Simulation summary

Pd1 Pt5 (P4/mmm, no. 123), (110) slab, 5.9 Å film by GAM (remark: doubtful: it includes the strain energy of another functional's geometry) -> surface energy 1.59 J/m2
Co1 F6 Li1 Mg1 Na1 (R3, no. 146) by MACE-MPA-0 (machine-learned potential) -> Debye temperature derived from elastic moduli 481.0 K
Cu3 Ga6 La2 (P6̄2m, no. 189), (101̄0) slab, 13.1 Å film by PBEsol -> density of electronic states g(E) within roughly 0.2 eV on either side of the Fermi level 0.572 states/eV per atom
Ac2 Mn1 O2 Se2 (P1̄, no. 2), neutral vacancy on the O sublattice, 28-atom cell by TASK -> total spin magnetic moment of the cell 0.000 μ_B, maximum site-projected spin moment 4.609 μ_B
TiVZn4 (P4/mmm) by HSE06 -> density of electronic states g(E) within roughly 0.2 eV on either side of the Fermi level 0.406 states/eV per atom
Ga1 La1 Pd4 Zn7 (Cm, no. 8), far pair by r2SCAN (remark: doubtful: the cells may differ in a second way, such as a distortion that only some of them made, so their differences needn't come from the stated change) -> density of electronic states g(E) within roughly 0.4 eV on either side of the Fermi level 0.441 states/eV per atom
ordered Mg₀.₈Cd₀.₂Te (R3m, no. 160), (112̄0) slab, 9.1 Å film by HLE16 -> computed band gap 3.01 eV
Ba2 S3 Sr1, film with its surfaces parallel to the (100) planes, about 11 Å thick ({110} on the underlying cubic axes), with Ca for the outermost Ba by HSE06 -> computed Eg^dir 2.613 eV
Co1 Fe3 Ni1 (P4mm, no. 99), (110) slab, 6.9 Å film by vdW-DF-C09 -> WF 4.47 eV
In4 Ni1 Pt2 (R3̄m, no. 166), (101̄1) slab, 10.9 Å film by PBEsol -> WF 4.14 eV
ordered Sn₀.₅Si₀.₃Ge₀.₂ (Cm, no. 8) by optB88-vdW (remark: doubtful: it includes the strain energy of another functional's geometry) -> ΔE_mix vs. Cm SnGe and Cm SnSi 12.67 meV per atom
Al2 Cu5 Ga1 (I4/mmm, no. 139), (100) slab, 6.3 Å film by r2SCAN -> mean nearest-neighbor separation 2.495 Å, geometric slab thickness excluding atomic radii 4.548 Å, minimum atomic pair distance r_min 2.484 Å
Al3 Pt1 (Pnma, no. 62), (100) slab, 10.2 Å film by PBEsol -> surface energy 1.70 J/m2
H1 Se2 V1, neutral vacancy on the Se sublattice in a sheet, 48-atom cell by r2SCAN -> IP 5.55 eV
Ir4Sb3AsS4 (R3) by PET-OMat-S (machine-learned potential) -> compression modulus 139 GPa
In3 Zr5 (P6₃/mcm, no. 193), neutral O interstitial, 32-atom cell, In-rich by r2SCAN -> E_form -5.89 eV
Ga5N2As2Sb (R3m) by TM (remark: doubtful: it includes the strain energy of another functional's geometry) -> formation energy per atom 0.00 eV per atom
Bi4 Ti1 (C2/c, no. 15), (001) slab, 6.8 Å film by HISS (remark: doubtful) -> electron affinity 4.33 eV
Al1 H3 (Cmcm, no. 63), neutral vacancy on the H sublattice (site 4 of 4), 72-atom cell by PBEsol+D3(BJ) -> total spin magnetic moment of the cell 1 μ_B, maximum site-projected spin moment 0.079 μ_B
ordered In₀.₈Al₀.₂P (I4̄m2, no. 119), (100) slab, 6.1 Å film by PBEsol -> IP 5.24 eV
Br1 Cs2 I3 Pb1 (Immm, no. 71), (010) slab, 9.3 Å film by PBEsol -> computed Eg^dir 2.156 eV
Si3 Y5 (I4/mcm, no. 140), neutral vacancy on the Si sublattice (10-fold site), 32-atom cell by r2SCAN -> density of electronic states g(E) within roughly 0.4 eV on either side of the Fermi level 1.016 states/eV per atom
Ga2PbBr6 (R3) by rev-vdW-DF2 -> effective mass of electrons 0.47 m0
ordered TiTa₀.₅Nb₀.₅C (P3m1, no. 156) by MS-B86bl -> density of electronic states g(E) within roughly 0.4 eV on either side of the Fermi level 0.696 states/eV per atom